Calculated properties

Compound & Space group & Case & Method & Remark & Dissolution energy of Ni, referenced to bulk Ni [eV] \\
\hline
gold (Au) & Fm3̄m, No. 225 & Ni substitutional & r²SCAN & not checked against measurements & 0.46 \\